DFT results

compound, space group, functional, density of states within about 0.4 eV of the Fermi energy [states/eV per atom]
ZrSeTe, P-6m2, LDA, 0.573
Hf₃N₅Zr₂, #12, PBEsol, 0.314